{"compound": "AlCo2Si", "space_group": "Fm-3m", "system": "ε_biax = +1.6% in the (110) plane", "method": "r2SCAN", "frequency of the lowest Γ-point optical mode (negative values denote imaginary frequencies) [cm-1]": 232.8}